Calculated properties

SrBiOsO6 (P-31c) by r2SCAN meta-GGA -> first-neighbor distance r(Os–O) 1.90 Å, first-neighbor distance r(Bi–O) 2.26 Å, first-neighbor distance r(Sr–O) 2.53 Å
Ba2CdTe3 (Pnma) by r2SCAN+rVV10 -> first-neighbor distance r(Cd–Te) 2.81 Å, first-neighbor distance r(Ba–Te) 3.44 Å